DFT results

Calculations on manganese replacing rhodium in O$_4$RhTa (P2/c) (on 1 of 4 sublattice sites) with r²SCAN yield a cell parameter a of 4.571 Å, a unit cell dimension b of 5.644 Å, a cell parameter along the c axis of 5.107 Å, an average bond length at the dopant site (6 nearest neighbors) of 2.019 Å and a change in average atomic volume of -0.462 %. With r²SCAN, we obtain for N$_7$Sc$_4$Y$_3$ (R$\bar{3}$m) a cell parameter a of 3.305 Å and a cell parameter along the c axis of 56.66 Å. With r²SCAN, we obtain for Co substituting for Ti (site 1 of 2) in BaTiO3 (C2221) (1 in 6) a cell parameter a of 5.720 Å, a unit cell dimension b of 9.908 Å, a cell parameter along the c axis of 13.93 Å, an average bond length at the dopant site (6 nearest neighbors) of 1.989 Å and a change in average atomic volume of -1.168 %. With r²SCAN, we obtain for Fe$_2$Pd$_7$ (Fmmm) a cell parameter a of 3.956 Å, a unit cell dimension b of 11.10 Å, a cell parameter along the c axis of 11.88 Å, a ρ of 10.91 g/cm^3, an average distance from each atom to its closest neighbor of 2.635 Å and a minimum distance between any two atoms of 2.625 Å. Calculations on zirconium replacing hafnium in AlHfPt (P$\bar{6}$2c) (on 1 of 12 sublattice sites) with r²SCAN yield a cell parameter a of 7.099 Å, a cell parameter along the c axis of 7.174 Å, an average bond length at the dopant site (11 nearest neighbors) of 2.965 Å and a change in average atomic volume of 0.182 %. Calculations on Ag substituting for Ni (site 1 of 4) in Fe6PtPdNi4 (P4mm) (12.5% Ag) with GGA-PBEsol yield a cell parameter a of 2.576 Å, a cell parameter along the c axis of 21.64 Å, an average bond length at the dopant site (12 nearest neighbors) of 2.612 Å and a change in average atomic volume of 2.243 %. Calculations on LaAu2Ge2 (P4/nmm) with r²SCAN yield a cell parameter a of 4.498 Å and a cell parameter along the c axis of 10.41 Å. Calculations on rhodium replacing iridium in Co$_3$Ir$_3$W$_2$ (P$\bar{6}$m2) (dopant: Rh, 16.7%) with GGA-PBEsol yield a cell parameter a of 5.339 Å, a cell parameter along the c axis of 4.181 Å, an average bond length at the dopant site (12 nearest neighbors) of 2.636 Å and a change in average atomic volume of -0.369 %.